formula	space group	case	method	result
Pd (palladium)	Fm-3m, no. 225	uniaxial [111] strain of +1.6%, laterally clamped	GGA-PBEsol	resistivity times mean free path, ρλ (in the basal plane) 3.937 10⁻¹⁶ Ω m²; resistivity times mean free path, ρλ (along c) 4.481 10⁻¹⁶ Ω m²; energy relative to the unstrained cell 3.457 meV/atom; uniaxial stress, positive in tension 4.538 GPa
Cu2 Hg1 Pb1 S4	I-42m, no. 121	-	HSE	volume 22.3 Å³/atom
Co4 Hf1 Pt1	F-43m, no. 216	-	DFT-LDA	density of states within about 0.2 eV of the Fermi level 1.500 states/eV per atom; spin polarisation near the Fermi level -77.07 %; largest spin moment on one atom 1.450 μB
Cu3 Hg2 Ti1	P-3m1, no. 164	-	HSE	bulk modulus 115 GPa